Simulation summary

WTiSiGe3 (C2), (100) surface, 6.3 Å film by r²SCAN → calculated E$_{gap}$ 0.00 eV
(10$\bar{1}$0) TaIrCo surface (P6$_3$/mmc), 14.6 Å thick layer by r²SCAN → calculated E$_{gap}$ 0.00 eV
(001) LaAs$_2$ surface (P2$_1$/c), 5.1 Å thick layer by HISS+SOC → calculated E$_{gap}$ 0.59 eV
(110) Au$_2$Ag$_8$In surface (C2/m), 7.9 Å thick layer by HSE → calculated E$_{gap}$ 0.00 eV
(110) LiMoOsAl surface (F$\bar{4}$3m), 10.6 Å thick layer by optB86b-vdW → calculated E$_{gap}$ 0.00 eV
CaTiF$_6$ (Fm$\bar{3}$m) by vdW-DF-cx → calculated E$_{gap}$ 4.87 eV
CuMnGaS$_3$ (P1) by PBEsol+DMFT → calculated E$_{gap}$ 1.38 eV
HfPt$_2$, (101) slab, ~13 Å thick ({301} of the parent tetragonal lattice), outermost Pt replaced by Ni by optB88-vdW → calculated E$_{gap}$ 0.00 eV
(100) Tl2HgSnTe4 surface (I-42m), t_film = 8.4 Å by optB88-vdW → calculated E$_{gap}$ 1.09 eV
Lu2Cu2Co2AsP3 (C2) by SOGGA → calculated E$_{gap}$ 0.00 eV
BaRh$_4$Sn$_6$ (I$\bar{4}$2m) by HSE12s → calculated E$_{gap}$ 0.00 eV
Cs$_2$TlCl$_5$ (I4mm) by HISS+SOC → calculated E$_{gap}$ 4.10 eV